{"formula": "polar orthorhombic Hf0.5Zr0.5O2 (space group Pca2₁)", "case": "on a (111) polar-phase template at -3% epitaxial strain, in its own energetically favored orientation, one Hf16Zr16O64 quasirandom configuration", "xc": "r²SCAN+rVV10", "average Bader charge of Hf [e]": 2.72, "average Bader charge of Zr [e]": 2.69, "average Bader charge of O [e]": -1.35}
{"formula": "polar orthorhombic HfO2 (space group Pca2₁)", "case": "(011) growth plane, -1% biaxial strain", "xc": "r²SCAN+rVV10", "average Bader charge of Hf [e]": 2.73, "average Bader charge of O [e]": -1.37}